| crystal | functional | remark | result |
|---|---|---|---|
| Ta_W with adjacent adsorbed H in monolayer 2H-WSe₂ without substrate | HSE06 | the same atoms are lower as another defect; not checked against measurements | formation energy when neutral (from bcc Ta, H2 gas and bcc W) -0.18 eV |
| Cr_W in free-standing monolayer 2H-WS₂ | rev-vdW-DF2 | a lower bound, as the guest's own compounds aren't counted; not checked against measurements | E_form of the neutral defect, W-rich, Cr reference: bcc bulk 0.56 eV; E_form of the neutral defect, S-rich, Cr reference: bcc bulk -1.93 eV |
| Sb adatom defect in free-standing monolayer h-BN | HSE06 | lacks dispersion, which matters here; not checked against measurements | neutral defect formation energy relative to bulk Sb 2.48 eV |
| Bi_Mo in free-standing monolayer 2H-MoS₂ | r²SCAN+rVV10 | not checked against measurements | formation energy when neutral (from solid Bi and bcc Mo) 6.42 eV |